{"compound": "Si-for-Al substitution at the Σ9 (221)[1-10] STGB of CsCl-type NiAl", "system": "substitutional at an Al site 2.3 Å from the GB plane, one solute per 0.74 nm²", "method": "r2SCAN meta-GGA", "remark": "not checked against measurements", "E_seg relative to a substitutional site in bulk NiAl (negative if bound) [eV]": -0.30}